Computed values

K2CaAs2O7 (C2/c); r2SCAN; density: 3.39 g cm⁻³; E_hull (compound itself excluded from the hull): -28 meV atom⁻¹; cohesion energy: 4.52 eV/atom
tetragonal dibarium ferrite (I4/mmm); r2SCAN+U; density: 5.89 g cm⁻³
hexagonal Yb5Ge3 (P6_3/mcm); r2SCAN; density: 8.71 g cm⁻³; E_hull (compound itself excluded from the hull): 17 meV atom⁻¹; cohesion energy: 3.49 eV/atom; density of states at the Fermi energy: 2.66 per eV per atom
trigonal TlTaCl6 (P-31c); PBE; density: 3.19 g cm⁻³; E_hull (compound itself excluded from the hull): 5 meV atom⁻¹; cohesion energy: 3.70 eV/atom
UTi2Ta2N5 (R-3m); r2SCAN; density: 11.73 g cm⁻³; E_hull (compound itself excluded from the hull): 57 meV atom⁻¹; cohesion energy: 7.05 eV/atom; density of states at the Fermi energy: 0.38 per eV per atom
willemite-II silicon nitride (I-43d); r2SCAN; density: 3.48 g cm⁻³; E_hull (compound itself excluded from the hull): 100 meV atom⁻¹; cohesion energy: 5.92 eV/atom; vs expt.: Si3N4 (hexagonal): cohesive energy 5.93 eV per atom (atomization energy from thermochemical data at 298 K); Si3N4 (phase not stated): density 3.18 g/cm³ (whiskers)
PdAl2Cl8 (P21/c); r2SCAN+rVV10; density: 2.51 g cm⁻³; E_hull (compound itself excluded from the hull): 48 meV atom⁻¹; cohesion energy: 3.54 eV/atom; vs expt.: density 2.35 g/cm³ (directly measured density)
orthorhombic Mg3Mn2Cr2Se7 (Immm); r2SCAN+rVV10; density: 5.06 g cm⁻³; cohesion energy: 3.82 eV/atom; density of states at the Fermi energy: 0.283 per eV per atom
wurtzite-derived Zn3WN4; r2SCAN; density: 7.43 g cm⁻³; E_hull (compound itself excluded from the hull): -188 meV atom⁻¹; cohesion energy: 4.36 eV/atom
orthorhombic sodium bismuth titanate (Pmc2_1); r2SCAN; density: 6.07 g cm⁻³; cohesion energy: 5.63 eV/atom; vs expt.: Na0.5Bi0.5TiO3 (alloy, rhombohedral perovskite, R3c): density 6.01 g/cm³ (ceramic, X-ray density, powder XRD Rietveld)
La4Al3O10 (I4/mmm); PBE; density: 6.56 g cm⁻³; E_hull (compound itself excluded from the hull): 62 meV atom⁻¹; cohesion energy: 6.63 eV/atom; density of states at the Fermi energy: 0.17 per eV per atom
LuIrS (F-43m); vdW-DF3-opt2; density: 11.41 g cm⁻³; E_hull (compound itself excluded from the hull): 808 meV atom⁻¹; density of states at the Fermi energy: 0.12 per eV per atom
hexagonal CaAuP (P6_3/mmc); r2SCAN; density: 7.12 g cm⁻³; E_hull (compound itself excluded from the hull): 9 meV atom⁻¹; cohesion energy: 3.97 eV/atom; density of states at the Fermi energy: 0.16 per eV per atom
monoclinic NaGe2Cl5 (C2); rev-vdW-DF2; density: 2.80 g cm⁻³; E_hull (compound itself excluded from the hull): 9 meV atom⁻¹
KCuZrTe3 (Cmcm); PBE; density: 5.25 g cm⁻³; E_hull (compound itself excluded from the hull): -28 meV atom⁻¹; cohesion energy: 3.77 eV/atom; density of states at the Fermi energy: 0.10 per eV per atom
monoclinic Cs3PdPb5Te (P2_1/m), non-spin-polarized; r2SCAN+rVV10; density: 6.77 g cm⁻³; cohesion energy: 3.00 eV/atom; density of states at the Fermi energy: 0.20 per eV per atom
rhombohedral barium oxide (R3m); r2SCAN; density: 6.17 g cm⁻³; E_hull (compound itself excluded from the hull): 26 meV atom⁻¹; cohesion energy: 5.17 eV/atom; vs expt.: BaO (Fm-3m): cohesive energy 983 kJ/mol (298.15 K, enthalpy of atomisation at 298 K); BaO (rock salt, Fm-3m): density 5.992 g/cm³ (298 K, X-ray density)
tetragonal Ti4RuB2As (I4/mcm); r2SCAN; density: 6.32 g cm⁻³; E_hull (compound itself excluded from the hull): 50 meV atom⁻¹; cohesion energy: 5.97 eV/atom; density of states at the Fermi energy: 0.48 per eV per atom
hexagonal KBaSb (P-62m); r2SCAN; density: 4.03 g cm⁻³; cohesion energy: 2.78 eV/atom
monoclinic Na2Fe3O6 (C2/m); r2SCAN; density: 4.14 g cm⁻³; E_hull (compound itself excluded from the hull): 58 meV atom⁻¹; cohesion energy: 4.66 eV/atom
triclinic K2SbAs3Te2 (P1); r2SCAN+rVV10; density: 4.30 g cm⁻³; E_hull (compound itself excluded from the hull): 30 meV atom⁻¹; cohesion energy: 2.87 eV/atom
hexagonal Hg4OF6 (P6_3mc); r2SCAN; density: 9.81 g cm⁻³; E_hull (compound itself excluded from the hull): -1 meV atom⁻¹; cohesion energy: 2.31 eV/atom
M'-YTaO4 (P2/c); PBE; density: 7.35 g cm⁻³; E_hull (compound itself excluded from the hull): -56 meV atom⁻¹; cohesion energy: 7.40 eV/atom; vs expt.: YTaO4 (M' monoclinic, P2/c): density 7.55 g/cm³ (lightly doped phosphor)
orthorhombic Li3BiF6 (Pmn2_1); r2SCAN; density: 5.16 g cm⁻³; E_hull (compound itself excluded from the hull): 39 meV atom⁻¹; cohesion energy: 4.14 eV/atom